| crystal | space group | system | theory | remark | electron work function W, mean of the top and bottom sides [eV] |
|---|---|---|---|---|---|
| molybdenum phosphide | P-6m2 | freestanding (0001) thin film (t = 1.11 nm), 7 atomic layers, Mo-terminated on both sides, ordered H adlayer of 5.5 atoms/nm² on the top surface | r²SCAN | this method missed its lab check on elements' work functions | 4.13 |
| scandium trialuminide | Pm-3m | freestanding (100) thin film (t = 0.61 nm), 3 atomic layers, Al-terminated on both sides, ordered O adlayer of 6 atoms/nm² on the top surface | RPBE on rescaled r2SCAN geometries | this method missed its lab check on elements' work functions | 4.71 |